Simulation summary

Compound  Space group  Case  Functional  Remark  Result
CsCuF3(100) slab  #127  12.9 Å film  r2SCAN  -  electron affinity 5.57 eV
MnAu4Ag  #123  -  SCAN+rVV10  not the ground state  density of states within about 0.2 eV of the Fermi level 0.309 states/eV per atom; spin polarisation near the Fermi level -12.37 %; largest spin moment on one atom 4.211 μB
CoP2O7  #5  -  PBEsol  -  density of states within about 0.4 eV of the Fermi level 0.386 states/eV per atom; spin polarisation near the Fermi level -56.82 %; largest spin moment on one atom 0.619 μB
Mo3As  #223  -  SevenNet-0 (machine-learned potential)  -  shear modulus (Hill average) 56.81 GPa; Young's modulus (Hill average) 157.1 GPa; elastic constant C11 357.0 GPa; elastic constant C12 155.5 GPa; elastic constant C44 37.94 GPa; Poisson's ratio (Hill average) 0.382
Mn3FeAl4  #123  Os incorporated on the Fe sublattice, 1 in 4  r2SCAN  doubtful  density of states within about 0.4 eV of the Fermi level 0.648 states/eV per atom; spin polarisation near the Fermi level -32.83 %; net spin moment of the cell 32.43 μB; largest spin moment on one atom 2.823 μB
AuSnSbTe3(010) slab  #11  8.6 Å film  PBEsol  -  ionization potential 4.69 eV
Mo2PtC  P-3m1  N substituting for C, 1 in 9  r2SCAN  -  substitution energy -0.39 eV
NiAgCu5  I4mm  -  EAM (force field)  -  volume 12.7 Å³/atom
NiCu2  #164  -  PBEsol  -  volume 10.9 Å³/atom
Rb2ScInBr6  #148  neutral native In interstitial, 30-atom cell  HSE06  -  largest shift of a host atom 1.384 Å
CaCdI4  #12  2D sheet, 2 layers  r2SCAN+D3(BJ)+SOC  -  electron effective mass 0.46 m_e
ZrI2  -  neutral I vacancy (site 2 of 2) in a sheet, 36-atom cell  PBEsol  -  ionization potential 3.83 eV
LaPt4Ag  #216  Au incorporated on the Ag sublattice, 1 in 4  HSE06  -  substitution energy -0.01 eV
palmierite-type Sr3V2O8  -  Br incorporated on the O sublattice (2-fold site), 1 in 16  r2SCAN  -  net spin moment of the cell 1 μB; largest spin moment on one atom 0.746 μB
InGa4NAs4  Cm  (010) surface, 5.9 Å film  r2SCAN  -  computed band gap 0.99 eV
Y6BiSe5  #12  neutral interstitial B atom, 36-atom cell  r2SCAN  -  density of states within about 0.4 eV of the Fermi level 0.408 states/eV per atom
Ta2W2MoRu5  #10  -  r2SCAN  -  lattice constant a 6.914 Å; lattice constant b 2.969 Å; lattice constant c 7.462 Å
YRuZn2  I4/mmm  Al substituting for Zn, 1 in 16  HSE06  -  density of states within about 0.4 eV of the Fermi level 0.285 states/eV per atom
YbZnSn(10-10) slab  #186  15.9 Å film  r2SCAN+SOC  doubtful  work function 4.59 eV
Pd3Zn2O8(100) slab  #12  9.4 Å film  r2SCAN  -  surface energy 0.42 J/m2
PdSeI2  #2  -  LDA  doubtful: the gap is so narrow that the bands may be crossed or inverted  computed smallest direct gap 0.321 eV
ScBiSb2Se6  -  neutral Sb vacancy (3-fold site) in a sheet, 20-atom cell  mTASK  doubtful  work function 5.85 eV
Ca2Ge3O8(110) slab  #12  15.4 Å film  LDA  -  electron affinity 3.98 eV
TaCl3Br  Immm  Se substituting for Br, 1 in 8  PBEsol  -  net spin moment of the cell 1 μB; largest spin moment on one atom 0.473 μB
HfZr2MoN4  #156  Ti incorporated on the Hf sublattice, 1 in 4  r2SCAN  doubtful  substitution energy -0.05 eV
CoNbGe2  P4/nmm  (100) surface, 3.7 Å film  r2SCAN  -  density of states within about 0.2 eV of the Fermi level 0.735 states/eV per atom
Fe3Co2Pt3Ni4  #6  Cu incorporated on the Ni sublattice (next to 4 Fe, 5 Ni and 3 Pt), 1 in 8  PBEsol  -  density of states within about 0.4 eV of the Fermi level 0.840 states/eV per atom; spin polarisation near the Fermi level -42.81 %; net spin moment of the cell 30.22 μB; largest spin moment on one atom 2.913 μB
wurtzite-stannite MgCu2SiS4  -  Sb incorporated on the Mg sublattice, 1 in 4  SevenNet-0 (machine-learned potential)  -  substitution energy 3.04 eV
Pd2AuBi4  #166  neutral Pd vacancy, 28-atom cell, from the pure elements  HSE06  doubtful: it includes the strain energy of another functional's geometry  formation energy 1.42 eV
CaPtPdGa2  #119  -  r2SCAN+SOC  -  density of states within about 0.4 eV of the Fermi level 0.448 states/eV per atom
NdRuAsO  P4/nmm  -  PBEsol+DMFT  4f levels left out  computed band gap 0.00 eV
Pb2FeTaO6(100) slab  #87  11.2 Å film  rMS-RPBEl  not the ground state  magnetic moment 0.50 μB/atom